Simulation summary

DFT (PBEsol) predicts that indium monosulfide (InS) (Pnnm) ((100) biaxial strain, ε = +1%) has a static dielectric constant κ of 20.

DFT (PBEsol) gives BaCa<sub>5</sub>HfO<sub>8</sub> (Immm) a static dielectric constant κ of 20.

DFT (PBEsol) predicts that NaGaSe<sub>2</sub> (I4/mcm) has a static dielectric constant κ of 14.

DFT (PBEsol) predicts that K2TlInO4 (P2/m) has a static dielectric constant κ of 12.

r2SCAN meta-GGA gives Fr2Na3Cl5 (C2/m) a static dielectric constant κ of 6.

r2SCAN meta-GGA predicts that magnesia (MgO) (I4/m) has a static dielectric constant κ of 5. When MgO (periclase, Fm-3m) is measured, the static permittivity is 9.65 (at 1 MHz).

DFT (PBEsol) predicts that InAl<sub>3</sub>P<sub>3</sub>As (Pmm2) ((001) biaxial strain, ε = -0.75%) has a static dielectric constant κ of 11.

SG4 predicts that MgZnBe<sub>2</sub>Se<sub>4</sub> (I-4) has a static dielectric constant κ of 9.

r2SCAN meta-GGA predicts that SrCuSF (P4/nmm) has a static dielectric constant κ of 13.

AM05 gives CsCl<sub>2</sub> (I4/mmm) a static dielectric constant κ of 10.

DFT (PBEsol) predicts that MgBe<sub>3</sub>Te<sub>4</sub> (P-43m) has a static dielectric constant κ of 9.

DFT-LDA gives MgY2SiO6 (R-3) a static dielectric constant κ of 26.

DFT (PBEsol) predicts that CsAuS (Cmcm) has a static dielectric constant κ of 9.

DFT (PBEsol) gives elpasolite-type NaK2GaF6 (Fm-3m) a static dielectric constant κ of 9.

DFT (PBEsol) gives NaPdO<sub>6</sub>Br (P312) a static dielectric constant κ of 10.

DFT (PBEsol) gives CsGaSe<sub>2</sub>-mC16 (in the unit cell of CsAlSe<sub>2</sub>) a static dielectric constant κ of 9.